DFT results

## SeSn2TaTe7V in Pm
r²SCAN+D3(BJ) results
density of states within about 0.4 eV of the Fermi level: 0.462 states/eV per atom
energy of mixing from VSn2TaSe8 and VSn2TaTe8 in the P2/m structure: 29.46 meV/atom

## Se3Ta in P21/m, two-dimensional crystal, 1L
r²SCAN+D3(BJ) results
formation energy: -0.68 eV/atom

## HfTiNiSi2 in I-4m2, Sc substituting for Hf, 1 in 5
rev-vdW-DF2 results
remark: doubtful: it includes the strain energy of another functional's geometry
substitution energy: -0.48 eV

## Ga5N3P2 in R3m, europium-on-gallium substitution (Eu_Ga) (site 3 of 5), on 1 of 15 sublattice sites
DFT-PBEsol results
net spin moment of the cell: 6.505 μB
largest spin moment on one atom: 6.316 μB

## Sc3P in Pnma, Mg substituting for Sc (3-fold site), 1 in 24
DFT-r2SCAN results
substitution energy: 0.71 eV

## ordered Ge3.5Si2.5C in R3m, neutral germanium vacancy defect (Vac_Ge) (site 7 of 7), 42-atom simulation cell
DFT-r2SCAN results
remark: doubtful: the result may have an error that comes from the set-up or the analysis
mean outward shift of the defect site's first shell of neighbours: 0.241 Å

## InGa4NAs4 in Cm, (010) surface, 3.9 Å film
DFT-r2SCAN results
electron affinity: 3.38 eV

## BaC2Mn2 in I4/mmm
SevenNet-0 (machine-learned potential) results
lowest optical phonon at the zone centre (negative if imaginary): 61.80 cm⁻¹

## Ir3Rh5 in Pmm2
HSEsol results
density of states within about 0.4 eV of the Fermi level: 0.861 states/eV per atom

## Al3MoSc4 in I4/mmm, titanium-on-scandium substitution (Ti_Sc), 5% Ti substitution
DFT-r2SCAN results
lattice constant a: 4.753 Å
lattice constant c: 13.39 Å
mean distance from the doped site to its 14 nearest neighbours: 3.046 Å
change in volume per atom: -0.886 %

## BaSrSnO4 in Cmc21
rigid-ion Morse (force field) results
remark: doubtful
shear modulus (Hill average): 52.15 GPa
Young's modulus (Hill average): 134.1 GPa
highest zone-centre vibration of the computed cell: 835.3 cm⁻¹
energy of mixing from Sr2SnO4 and Ba2SnO4 in the Cmce structure: 8.949 meV/atom
Poisson's ratio (Hill average): 0.286
longitudinal speed of sound in a polycrystal: 5.318 km/s

## AlGaIn3Sb5 (100) surface in Imm2, thickness t = 9.0 Å
vdW-DF3-opt1 results
ionization energy: 4.72 eV